DFT results

CoCu2(100) surface (I4/mmm, #139), 6.1 Å thick / DFT-r2SCAN / workfunction: 4.40 eV
TaCu(11-20) surface (R-3m, #166), 6.9 Å thick / DFT-PBEsol / workfunction: 3.78 eV